MnP-type nickel monosilicide(100) (10.4 Å thick layer) was studied in revPBE (remark: doubtful: it includes the strain energy of another functional's geometry), where its surface energy σ equals 2.05 J/m^2.
The (110) surface of Ta (Im-3m) (11.7 Å film) was studied in PBE, where its surface energy σ equals 2.33 J/m^2. Experiment gives Ta (bcc, Im-3m) a mean surface energy of 2.9 J/m² (best value, extrapolated to 0 K).
Within PBEsol, ordered In0.2Al0.8P(11-20) (R3m) (7.8 Å thick layer) is found to have a calculated smallest direct gap of 1.487 eV.
Within PBEsol, Hf1 Se4 V1(001) (P21/c) (6.0 Å thick layer) is found to have a total magnetic moment per atom of 0.17 Bohr magnetons per atom.
Within r2SCAN+rVV10, rhombohedral chromium tribromide is found to have a total magnetic moment per atom of 0.75 Bohr magnetons per atom. Experimentally, it has a saturation moment per atom of 0.75 μB (extrapolated to 0 K).
Within PBEsol, Nb1 O4 Ti1(100) (Imm2) (7.8 Å thick layer) is found to have an average nearest-neighbor distance of 1.840 Å, a film thickness t from the outermost nuclear positions of 6.169 Å and a minimum nearest-neighbour distance of 1.801 Å.
A 2D form of 1T-SnSSe (layer count 3) was studied in LDA, where its cleavage energy equals 0.28 J/m^2.
Ag1 Cu2 Sn1(100) (Ama2) (4.4 Å thick layer) was studied in PBEsol+D3(BJ) (remark: doubtful: it includes the strain energy of another functional's geometry), where its surface energy σ equals 1.71 J/m^2.
Within rSCAN, B2 Ga1 N3 (Imm2) is found to have a calculated band gap of 3.42 eV.
Ge1 Hg1 Se2(100) (Pmn21) (7.8 Å thick layer) was studied in r2SCAN (remark: doubtful: it includes the strain energy of another functional's geometry), where its surface energy σ equals 0.29 J/m^2.
Within HSE06@PBE, the (11-20) surface of SrCaF4 (R-3m) (5.9 Å film) is found to have a calculated smallest direct gap of 7.299 eV.
Within PBEsol, V_Ga^{×} (site 1 of 2) in Ga2 In1 P3 (P63mc) (36-atom simulation cell, with respect to the elemental phases) is found to have a formation energy of 4.07 eV.
Within WC, a (100) film of VO2 (about 11 Å thick, with S for the outermost O) is found to have a vacuum work function of 5.83 eV.
Within PBEsol+D3(BJ), F_i^{×} in ordered Sn0.2Si0.8C (P3m1) (supercell size: 30 atoms) is found to have a calculated maximum gap around the Fermi energy of 1.187 eV and a calculated energy gap between occupied and unoccupied states of 0.000 eV.
Li2AgP (P63/mmc) was studied in PBEsol, where its lattice parameter a equals 4.279 Å, its c-axis lattice parameter equals 7.615 Å, its volumetric mass density equals 4.200 g cm⁻³, its average nearest-neighbor distance equals 2.495 Å and its minimum nearest-neighbour distance equals 2.471 Å.
Within PBEsol, the (001) surface of Co2P (Pnma) (9.8 Å film) is found to have a density of states within about 0.2 eV of the Fermi energy of 1.233 states/eV per atom.
Within vdW-DF-C09, a sheet of TaMo3Se8 (Cm) (1 layer) is found to have a vacuum work function of 5.49 eV.
Within r2SCAN, V_Mo^{×} in manganese molybdate (P2/c) (supercell size: 24 atoms) (remark: not the ground state) is found to have a net magnetic moment of the simulation cell (spin only) of 14 μB and a maximum spin magnetic moment on a single atom of 2.860 μB.
Within PBE, CaAg (P4/mmm) is found to have a density of states within about 0.4 eV of the Fermi energy of 0.685 states/eV per atom, a Drude plasma energy ħω_p averaged over directions of 6.320 eV, an intraband plasma frequency ωp (E ∥ ab) of 6.325 eV, an unscreened plasma frequency along c of 6.309 eV, a directionally averaged resistivity–mean free path product of 9.405 10⁻¹⁶ Ω m² and a ρ0λ within the basal plane of 9.400 10⁻¹⁶ Ω m².
Within PBE, ordered Hf0.75Ti0.25N (Pmm2) is found to have a lattice parameter a of 3.108 Å, a cell length b of 5.373 Å and a c-axis lattice parameter of 5.374 Å.
Within PBEsol, hcp Zn (P63/mmc) is found to have a density of states within about 0.4 eV of the Fermi energy of 0.191 states/eV per atom.
Within PET-OMat-S (machine-learned potential), V_Si^{×} (next to 2 Si, 4 Ti and 2 Zr) in ordered Zr0.25Ti0.75Si2 (Amm2) (36-atom simulation cell, with respect to the elemental phases) is found to have a formation energy of 1.04 eV.
A sheet of BN (P-6m2) (3 layers) was studied in LDA, where its cleavage energy equals 0.35 J/m^2.
CrB-type calcium monosilicide(001) (Cmcm) (3.9 Å thick layer) was studied in PBEsol, where its average nearest-neighbor distance equals 2.650 Å, its film thickness t from the outermost nuclear positions equals 2.097 Å and its minimum nearest-neighbour distance equals 2.311 Å.
Within PBE, Cd_Ga in gallium arsenide (substituted fraction x = 1/16) is found to have a lattice parameter a of 5.788 Å, a mean dopant–neighbour distance over the 4 closest atoms of 2.609 Å and a change in cell volume per atom of 1.070 %.
SnPbGe2Se4 (Pm) was studied in rVV10, where its enthalpy of formation equals -0.36 eV per atom.
Within SevenNet-l3i5 (machine-learned potential), Li2HOI (Pnma) is found to have an enthalpy of formation of -1.48 eV per atom.
A sheet of ZrMo2O8 (P-3m1) (2 layers) was studied in PBE+D3(BJ), where its hole effective mass (harmonic mean over directions) equals 5.287 m_e.
Within PBE, the (11-20) surface of GaAl3Sb4 (R3m) (6.6 Å film) is found to have a surface energy σ of 0.54 J/m^2.
Within PET-OMat-S (machine-learned potential), V_N^{×} (next to 6 In) in ordered Sc0.5In0.5N (R-3m) (32-atom simulation cell, with respect to the elemental phases) is found to have a formation energy of 1.29 eV.
Fe_Ni (site 3 of 3) in Al3 Cu1 Ni1 (P3m1) (substituted fraction x = 1/9) was studied in r2SCAN, where its density of states within about 0.4 eV of the Fermi energy equals 0.204 states/eV per atom.
manganese aluminum boride MAB phase(100) (8.6 Å thick layer) was studied in PBEsol, where its surface energy σ equals 3.55 J/m^2.